DFT results

| formula | symmetry | system | method | remark | result |
|---|---|---|---|---|---|
| monoclinic BaRuO4F | C2/m | neutral vacancy on the F sublattice, 28-atom cell | GGA-PBEsol | doubtful: the cell isn't fully relaxed | calculated widest gap near the Fermi level 1.992 eV; calculated gap between filled and empty levels 0.000 eV |
| orthorhombic Na2HgBr4 | Cmmm | neutral antisite Hg on the Na sublattice, 28-atom cell | evGW0@r²SCAN | - | calculated gap between filled and empty levels 1.603 eV |
| rhombohedral Pt2PdIn4 | R-3m | - | r2SCAN meta-GGA | - | lattice constant a 4.214 Å; lattice constant c 28.85 Å; density 10.73 g/cm³; mean distance to the nearest neighbour 2.733 Å; shortest distance between two atoms 2.689 Å |
| Sr6Rh2Ag | P-31m | - | N12 | doubtful: it includes the strain energy of another functional's geometry | formation energy 0.0 eV/atom |